Computed values

Zr2NbPt (space group Ama2); r²SCAN; B0 163 GPa
MgMn₄GaC₂ (space group No. 187); r²SCAN; B0 128 GPa
AsTeS₂ (space group No. 1); r²SCAN+rVV10; B0 8 GPa
CuAlTeO₆ (space group No. 102); r²SCAN; B0 210 GPa
MgV₂O₄ (space group No. 1); r²SCAN+U; B0 177 GPa
Sc₄Rh₂PdAu (space group No. 166); r²SCAN; B0 132 GPa
YAgGa2 (space group Pnma); r²SCAN; B0 90 GPa
ZnSe (space group No. 136); r²SCAN; B0 58 GPa; vs experiment: ZnSe (F-43m): bulk modulus 61.8 GPa
Sr3YCoO6 (space group R-3c); r²SCAN+U; B0 122 GPa
Ba₃Fe₃Se₇ (space group No. 186); r²SCAN+rVV10; B0 30 GPa
ZnAl2(SeO3)4 (space group Pc); r²SCAN; B0 69 GPa
Sc2CuAl8 (space group P4/mmm); r²SCAN; B0 95 GPa